| Crystal | Case | Theory | Remark | Result |
|---|---|---|---|---|
| bare (100) face of TiN | reaction C4H7O* + H2 → butanal + H* at a full inhibitor layer of butanal (bound by butanal → C4H7O* + ½ H2; 5.6 per nm²), cell footprint 1.78 nm², gas pressure set to 10 Pa | transition-state theory on rev-vdW-DF2//r2SCAN+rVV10 | r2SCAN+rVV10 missed its lab check on layers' densities and losses; the loss may only thin the layer | log10 of the net rate per site in s⁻¹, ignoring competing reactions (150 °C) -9.9; log10 of the net rate per site in s⁻¹, ignoring competing reactions (250 °C) -6.3; log10 of the net rate per site in s⁻¹, ignoring competing reactions (350 °C) -4.1; log10 of the net rate per site in s⁻¹, ignoring competing reactions (450 °C) -2.8 |
| a-HfO2 (6.7 OH/nm²) | reaction [C8H17O3P]H* + HfCp(NMe2)3 → [C8H17O3P]Hf(C5H5)(NMe2)2* + HNMe2 (HfCp(NMe2)3 = (cyclopentadienyl)tris(dimethylamido)hafnium) at a full inhibitor layer of octylphosphonic acid (bound by OctPO3H2 + OH* → PC8H17O3* + H* + H2O; 5.0 per nm²), less one molecule per cell,, cell footprint 1.19 nm², gas pressure set to 10 Pa | transition-state theory on r2SCAN+rVV10 | not checked against measurements; from a constrained structure, not a true saddle; one patch of a glass that a learned potential made; the final products' energy is unknown; the reference layer relaxed to a lower form; with estimated vibrations | log10 of the net rate per site in s⁻¹, ignoring competing reactions (150 °C) -55.3; log10 of the net rate per site in s⁻¹, ignoring competing reactions (250 °C) -46.1; log10 of the net rate per site in s⁻¹, ignoring competing reactions (350 °C) -39.8 |
| non-crystalline SiO2 (OH coverage 4.1 nm⁻²) carrying the adduct of O-H* + Ru(cymene)(chd) → O-Ru(cymene)(chd·H)* | reaction Ru(cymene)(chd·H)* + H2 → RuH(cymene)(chd·H)* + H* (with that H on an atom that held the fragment), cell footprint 1.45 nm², gas pressure set to 10 Pa | transition-state theory on r2SCAN+rVV10 | not checked against measurements; a lower path may exist; one patch of a glass that a learned potential made; the precursor's own reaction is doubtful; the slab has a lower form | Arrhenius activation energy of the reaction from the adsorbed state (250 °C) 1.12 eV; log10 of the prefactor of the reaction from the adsorbed state in s⁻¹ (250 °C) 9.8; log10 of the rate constant of the reaction from the adsorbed state in s⁻¹ (250 °C) -1.0; log10 of the forward rate per site in s⁻¹, ignoring the reverse reaction (250 °C) -7.3 |
| pristine Ru(0001) | reaction [C6H4FN]H* + Ru(EtCp)2 → [C6H4FN]Ru(EtCp)* + EtCpH (Ru(EtCp)2 = bis(ethylcyclopentadienyl)ruthenium) at a full inhibitor layer of FC6H4NH2 (bound by FC6H4NH2 → C6H5NF* + ½ H2; 2.5 per nm²), less one molecule per cell,, cell footprint 1.57 nm², gas pressure set to 10 Pa | transition-state theory on rev-vdW-DF2//r2SCAN+rVV10 | not checked against measurements; with estimated vibrations | log10 of the net rate per site in s⁻¹, ignoring competing reactions (150 °C) -20.7; log10 of the net rate per site in s⁻¹, ignoring competing reactions (250 °C) -17.1; log10 of the net rate per site in s⁻¹, ignoring competing reactions (350 °C) -14.5 |
| pristine Cu(111) | reaction [C6H5N]H* + Cu(hfac)2 → [C6H5N]Cu(hfac)* + Hhfac (Cu(hfac)2 = bis(hexafluoroacetylacetonato)copper) at a full inhibitor layer of aniline (bound by aniline → C6H6N* + ½ H2; 5.4 per nm²), cell footprint 1.48 nm², gas pressure set to 10 Pa | transition-state theory on r2SCAN+rVV10 | not checked against measurements; a lower path may exist; crowded by its periodic images; from a constrained structure, not a true saddle; with estimated vibrations | Arrhenius activation energy of the reaction from the adsorbed state (250 °C) 5.79 eV; log10 of the prefactor of the reaction from the adsorbed state in s⁻¹ (250 °C) 14.0; log10 of the rate constant of the reaction from the adsorbed state in s⁻¹ (250 °C) -41.8 |
| pristine W(110) | pentakis(dimethylamido)tantalum adsorbed on a full inhibitor layer of aniline (bound by aniline → C6H6N* + ½ H2; 2.7 per nm²), surface cell area 1.48 nm² | transition-state theory on rev-vdW-DF2//r2SCAN+rVV10 | not checked against measurements; with estimated vibrations | Arrhenius activation energy of molecular desorption (250 °C) 0.78 eV; log10 of the rate constant of molecular desorption in s⁻¹ (150 °C) 10.4; log10 of the rate constant of molecular desorption in s⁻¹ (250 °C) 12.2 |